Calculated properties

Task: estimate the r2SCAN result for the (151) surface plane of Hg₂Pd₆Sb in Cmmm.
Answer: surface energy 1.07 J/m2

Task: estimate the r2SCAN result for the (101) surface of ReCoP in Pnma.
Answer: surface energy 2.03 J/m2